Simulation summary

Calculations on a Ga atom (bonded to 4 O; 2.84 Å from the defect) at interstitial H (charge +1; as a hydroxyl; nearest metals Ga at 2.5 Å, In at 2.6 Å, In at 2.8 Å, Zn at 2.8 Å and Ga at 2.8 Å) in amorphous InGaZnO4 with LAK on r2SCAN geometries (remark: such values missed their lab check; a learned potential made the glass; the sign means little, as η is near 1) yield a quadrupole coupling C_Q of ⁷¹Ga of 19.0 MHz.
Calculations on a Ga atom (neighbours O at 1.86, 1.87, 1.88 and 1.89 Å; nearest metal Ga at 2.91 Å; 2.47 Å from the defect) at interstitial H (charge +1; as a hydroxyl; nearest metals Ga at 2.5 Å, In at 2.6 Å, In at 2.6 Å, In at 2.9 Å and In at 2.9 Å) in amorphous indium gallium oxide with an atomic In:Ga ratio of 1:2 with LAK on r2SCAN geometries (remark: such values missed their lab check; a learned potential made the glass; includes a lasting rearrangement of the glass) yield a quadrupole coupling C_Q of ⁷¹Ga of -6.8 MHz and a field-gradient asymmetry η of 0.57.
Calculations on a Ga atom (bonded to 4 O; to 5 O without the defect; 2.40 Å from the defect) at an O vacancy (charge 0; the missing O was bonded to 3 Ga; nearest metals Ga at 1.6 Å, Ga at 1.7 Å, Ga at 2.4 Å, Ga at 2.8 Å and Ga at 3.2 Å) in amorphous 1:4:1 indium-gallium-zinc oxide with HSE06 on r2SCAN geometries (remark: such values missed their lab check; a learned potential made the glass; the sign means little, as η is near 1) yield a quadrupole coupling C_Q of ⁷¹Ga of -20.6 MHz.
With r2SCAN meta-GGA, we obtain for a Ga atom (bonded to 5 O; 2.95 Å from the defect) at interstitial H (charge +1; as a hydroxyl; nearest metals In at 2.7 Å, In at 2.7 Å, In at 2.9 Å, Ga at 2.9 Å and In at 3.0 Å) in amorphous In-Ga oxide (In:Ga = 1:1) (remark: such values missed their lab check; a learned potential made the glass) a quadrupole coupling C_Q of ⁷¹Ga of 19.0 MHz and a field-gradient asymmetry η of 0.35.
With HSE06 on r2SCAN geometries, we obtain for a Ga atom (bonded to 4 O; 3.97 Å from the defect) at an O vacancy (charge +2; the missing O was bonded to 1 In and 3 Ga; nearest metals In at 2.0 Å, Ga at 2.2 Å, Ga at 2.4 Å, Ga at 2.8 Å and Ga at 3.3 Å) in amorphous indium gallium oxide with an atomic In:Ga ratio of 1:5 (remark: such values missed their lab check; a learned potential made the glass; includes a lasting rearrangement of the glass) a quadrupole coupling C_Q of ⁷¹Ga of 27.0 MHz.
Calculations on a Ga atom (bonded to 5 O; 3.05 Å from the defect) at an O vacancy holding one H (charge +1; as H on metal; the missing O was bonded to 3 Ga; nearest metals Ga at 1.8 Å, Ga at 2.0 Å, Ga at 2.3 Å, Ga at 3.1 Å and Ga at 3.2 Å) in amorphous Ga2O3 with r2SCAN meta-GGA (remark: such values missed their lab check; a learned potential made the glass) yield a quadrupole coupling C_Q of ⁷¹Ga of -13.0 MHz and a field-gradient asymmetry η of 0.78.
Calculations on a Ga atom (bonded to 4 O; 3.41 Å from the defect) at an O vacancy holding two H (charge 0; as two H on metals; the missing O was bonded to 1 In, 1 Ga and 2 Zn; nearest metals In at 1.9 Å, Ga at 2.0 Å, Zn at 2.1 Å, Zn at 2.2 Å and Zn at 3.6 Å) in amorphous 2:1:1 indium-gallium-zinc oxide with r2SCAN meta-GGA (remark: such values missed their lab check; a learned potential made the glass) yield a quadrupole coupling C_Q of ⁷¹Ga of -19.6 MHz and a field-gradient asymmetry η of 0.56.
Calculations on a Ga atom (bonded to 4 O; 2.90 Å from the defect) at interstitial H (charge -1; as a hydroxyl; nearest metals Zn at 2.4 Å, In at 2.7 Å, In at 2.8 Å, Ga at 2.9 Å and In at 3.1 Å) in amorphous 2:2:1 indium-gallium-zinc oxide with r2SCAN meta-GGA (remark: such values missed their lab check; a learned potential made the glass; metals trap two of the electrons, and in HSE06 such forms are almost never as stable as charge +1) yield a quadrupole coupling C_Q of ⁷¹Ga of 25.1 MHz and a field-gradient asymmetry η of 0.69.
Calculations on a Ga atom (with a share of the trapped electrons; neighbours O at 1.83, 1.90 and 1.99 Å; nearest metal In at 2.57 Å; 2.92 Å from the defect) at interstitial H (charge -1; as a hydroxyl; nearest metals Zn at 2.4 Å, Zn at 2.5 Å, Zn at 2.8 Å, In at 2.9 Å and Ga at 2.9 Å) in amorphous In-Ga-Zn oxide (In:Ga:Zn = 1:3:2) with HSE06 on r2SCAN geometries (remark: such values missed their lab check; a learned potential made the glass; metals trap two of the electrons, and in HSE06 such forms are almost never as stable as charge +1; the sign means little, as η is near 1) yield a quadrupole coupling C_Q of ⁷¹Ga of -23.9 MHz and a field-gradient asymmetry η of 0.99.
With LAK on r2SCAN geometries, we obtain for a Ga atom (bonded to 4 O; 3.16 Å from the defect) at interstitial H (charge -1; as H on metal; nearest metals Zn at 1.6 Å, Zn at 1.9 Å, Zn at 2.8 Å, Zn at 3.0 Å and In at 3.1 Å) in amorphous 2:1:3 indium-gallium-zinc oxide (remark: such values missed their lab check; a learned potential made the glass; the structure isn't a minimum in HSE06; usually not the lowest form at this charge; the sign means little, as η is near 1) a quadrupole coupling C_Q of ⁷¹Ga of 6.6 MHz.
Calculations on a Ga atom (bonded to 4 O; 3.03 Å from the defect) at interstitial H (charge -1; as a hydroxyl; nearest metals Ga at 2.5 Å, In at 2.5 Å, Ga at 2.6 Å, Ga at 3.0 Å and Ga at 3.0 Å) in amorphous 2:3:1 indium-gallium-zinc oxide with r2SCAN meta-GGA (remark: such values missed their lab check; a learned potential made the glass; it may ionize in a larger cell; metals trap two of the electrons, and in HSE06 such forms are almost never as stable as charge +1) yield a quadrupole coupling C_Q of ⁷¹Ga of -9.3 MHz and a field-gradient asymmetry η of 0.70.
Calculations on a Ga atom (bonded to 4 O; 3.42 Å from the defect) at an O vacancy (charge +2; the missing O was bonded to 2 In and 2 Zn; nearest metals Zn at 2.0 Å, In at 2.4 Å, In at 2.4 Å, Zn at 3.0 Å and Ga at 3.4 Å) in amorphous 1:1:2 indium-gallium-zinc oxide with LAK on r2SCAN geometries (remark: such values missed their lab check; a learned potential made the glass; includes a lasting rearrangement of the glass) yield a quadrupole coupling C_Q of ⁷¹Ga of -12.2 MHz.
Calculations on a Ga atom (bonded to 4 O; 2.75 Å from the defect) at an O vacancy holding one H (charge -1; as H on metal; the missing O was bonded to 4 Zn; nearest metals Zn at 1.6 Å, Zn at 1.8 Å, Zn at 1.9 Å, Zn at 2.1 Å and Zn at 2.9 Å) in amorphous gallium zinc oxide with an atomic Ga:Zn ratio of 1:2 with LAK on r2SCAN geometries (remark: such values missed their lab check; a learned potential made the glass; it may ionize in a larger cell; metals trap two of the electrons, and in HSE06 such forms are almost never as stable as charge +1) yield a quadrupole coupling C_Q of ⁷¹Ga of 11.1 MHz.
Calculations on a Ga atom (bonded to 5 O; 3.88 Å from the defect) at interstitial H (charge -1; as H on metal; nearest metals In at 1.7 Å, In at 2.4 Å, In at 3.1 Å, Zn at 3.3 Å and Zn at 3.6 Å) in amorphous 4:2:3 indium-gallium-zinc oxide with LAK on r2SCAN geometries (remark: such values missed their lab check; a learned potential made the glass; usually not the lowest form at this charge) yield a quadrupole coupling C_Q of ⁷¹Ga of 13.6 MHz.
Calculations on a Ga atom (bonded to 4 O; 3.86 Å from the defect) at an O vacancy holding one H (charge +1; as H on metal; the missing O was bonded to 2 In and 2 Ga; nearest metals In at 2.0 Å, Ga at 2.3 Å, In at 2.3 Å, Ga at 2.4 Å and In at 2.9 Å) in amorphous 3:2:1 indium-gallium-zinc oxide with HSE06 on r2SCAN geometries (remark: such values missed their lab check; a learned potential made the glass; the sign means little, as η is near 1) yield a quadrupole coupling C_Q of ⁷¹Ga of -15.4 MHz.
With LAK on r2SCAN geometries, we obtain for a Ga atom (bonded to 5 O; to 4 O without the defect; 2.40 Å from the defect) at interstitial H (charge -1; as a hydroxyl; nearest metals Ga at 2.4 Å, Zn at 2.4 Å, Zn at 2.6 Å, Zn at 2.7 Å and Zn at 2.9 Å) in amorphous 2:1:2 indium-gallium-zinc oxide (remark: such values missed their lab check; a learned potential made the glass; metals trap two of the electrons, and in HSE06 such forms are almost never as stable as charge +1; includes a lasting rearrangement of the glass) a quadrupole coupling C_Q of ⁷¹Ga of 10.6 MHz.
Calculations on a Ga atom (bonded to 4 O; 3.01 Å from the defect) at interstitial H (charge -1; as H on metal; nearest metals Ga at 1.5 Å, Ga at 2.7 Å, In at 2.8 Å, Ga at 3.0 Å and Ga at 3.0 Å) in amorphous 1:2:1 indium-gallium-zinc oxide with LAK on r2SCAN geometries (remark: such values missed their lab check; a learned potential made the glass; usually not the lowest form at this charge; includes a lasting rearrangement of the glass) yield a quadrupole coupling C_Q of ⁷¹Ga of -10.8 MHz.
With r2SCAN meta-GGA, we obtain for a Ga atom (bonded to 4 O; 3.97 Å from the defect) at interstitial H (charge +1; as a hydroxyl; nearest metals Zn at 2.3 Å, Ga at 2.4 Å, Zn at 2.6 Å, Zn at 2.8 Å and Ga at 3.1 Å) in amorphous gallium zinc oxide with an atomic Ga:Zn ratio of 2:1 (remark: such values missed their lab check; a learned potential made the glass) a quadrupole coupling C_Q of ⁷¹Ga of 15.0 MHz and a field-gradient asymmetry η of 0.89.
Calculations on a Ga atom (bonded to 4 O; 3.92 Å from the defect) at an O vacancy (charge +2; the missing O was bonded to 2 In and 1 Zn; nearest metals Zn at 2.0 Å, In at 2.4 Å, In at 2.5 Å, In at 3.4 Å and In at 3.5 Å) in amorphous In-Ga-Zn oxide (In:Ga:Zn = 5:1:3) with HSE06 on r2SCAN geometries (remark: such values missed their lab check; a learned potential made the glass) yield a quadrupole coupling C_Q of ⁷¹Ga of 19.3 MHz.
Calculations on a Ga atom (bonded to 5 O at 1.84 to 2.02 Å) in amorphous gallium zinc oxide with an atomic Ga:Zn ratio of 5:1 (defect-free, quenched sample 1) with r2SCAN with semicore states (remark: such values missed their lab check; a learned potential made the glass) yield a quadrupole coupling C_Q of ⁷¹Ga of -13.0 MHz.